First-principles data

formula; space group; system; method; change of the net moment by a vacancy [μB]
alpha-tungsten trioxide; P4/nmm, #129; neutral oxygen vacancy; r²SCAN; 0.00
intermetallic LaRhSn; P-62m, #189; neutral lanthanum vacancy; r²SCAN; 0.00